DFT results

We ran revPBE on an atomically thin sheet of BiSb₃Se₆ (in-plane ε_xx = ε_yy = +0.75%) and found that its theoretical energy gap is 0.55 eV.